Formula & Space group & Functional & Remark & Formation energy [eV per atom] \\
\hline
Cd2Zn3Se5 & I-4m2 & SG4 & doubtful: it includes the strain energy of another functional's geometry & -0.6 \\
Nb2Rh & Fmmm & RPA@r²SCAN & - & -0.2 \\
Mg2MnCdSeTe3 & Pm & DFT-r2SCAN & not the ground state & -0.9 \\
ZrPdAuTl & F-43m & TM & - & -0.4 \\
wurtzite zinc polonide & - & DFT (LDA) & - & 0.0 \\
Sc2In3YN6 & P3m1 & DFT-r2SCAN & - & -1.0 \\
CBr3F3Ge & C2/m & SOGGA11 & doubtful: it includes the strain energy of another functional's geometry & -1.1 \\
Re5Ag3 & Cmm2 & DFT-r2SCAN & - & 0.5 \\
AgCuSnTe3 & P21/m & OFR2 & - & -0.1 \\
NbRu4Al3 & Cmmm & rMS-RPBEl & doubtful: it includes the strain energy of another functional's geometry & -0.7 \\
Ti3C2O & C2/m & DFT-HSE06 & - & -1.6 \\
CaCo3SiGe3O12 & R-3 & DFT-r2SCAN & - & -1.9 \\
Sb5Ga3As8 & Pmm2 & DFT-r2SCAN & - & 0.1 \\
GdCoGe3 & Cmmm & DFT-r2SCAN & - & -0.5 \\
C18H4Cl4N4S4 & P-1 & HSE06+D3(BJ) & doubtful: it includes the strain energy of another functional's geometry & 0.1 \\
Li5HF4 & R-3m & PET-MAD-S 1.6+D3(BJ) (machine-learned potential) & - & -2.7 \\